First-principles data

- CrMoB8 [P2/m, no. 10]: r2SCAN meta-GGA calculated density 4.92 g/cm3, E_hull (compound itself excluded from the hull) 69 meV atom⁻¹, E_coh 6.07 eV per atom, DOS at the Fermi level 0.08 per eV per atom
- ZnRbBr3 [Pm-3m, no. 221]: HSE06 hybrid DFT computed minimum direct band gap 1.93 eV
- PdNa2H4 [I4/mmm, no. 139]: HSE06 hybrid DFT mean atomic volume 13.2 Å³/atom
- Cu2SiS3 [Imm2, no. 44]: r2SCAN meta-GGA bulk modulus 89 GPa
- Ti2MnCl6 [P-31m, no. 162]: r2SCAN+U+rVV10 (remark: the magnetic order is undecided) total magnetic moment per atom 0.00 μB per atom
- Al15Ta2Ti3 [I4/mmm, no. 139]: DFT (PBE) enthalpy of formation -0.37 eV per atom
- Li2GeF6 [P321]: r2SCAN meta-GGA enthalpy of formation -2.96 eV per atom
- orthorhombic AgCsCl2: r2SCAN+rVV10 total magnetic moment per atom 0.00 μB per atom
- Be5Os3Si [P-62m, no. 189]: r2SCAN meta-GGA mean atomic volume 10.2 Å³/atom
- Mn3LiO3F [Amm2, no. 38]: r2SCAN+U largest atomic magnetic moment 3.97 μB, magnetic polarization J 0.00 T, energetic preference for ferromagnetism over the lowest-lying alternative ordering -158.7 meV per magnetic atom
- CoY3 [Pnma, no. 62]: DFT (PBE) mean atomic volume 26.0 Å³/atom
- MoBeN2 [P63/mmc, no. 194]: r2SCAN meta-GGA enthalpy of formation -0.73 eV per atom
- CrMnO4 [Cmcm, no. 63]: PBE+U total magnetic moment per atom 0.00 μB per atom [lab value: Mn0.5Cr0.5O2 (alloy, orthorhombically distorted rutile, CaCl2 type, Pnnm): saturation moment per atom = 0.107 μB]
- WCl3 [R-3c, no. 167]: r2SCAN+U+rVV10 largest atomic magnetic moment 1.86 μB, magnetic polarization J 0.00 T, energetic preference for ferromagnetism over the lowest-lying alternative ordering -9 meV per magnetic atom
- AgNaO [I4/mmm, no. 139]: DFT (PBE) calculated density 4.55 g/cm3, E_hull (compound itself excluded from the hull) -38 meV atom⁻¹, E_coh 3.06 eV per atom
- CuPt-ordered InAlP2 [R3m]: r2SCAN meta-GGA calculated density 3.67 g/cm3, E_hull (compound itself excluded from the hull) 29 meV atom⁻¹, E_coh 3.72 eV per atom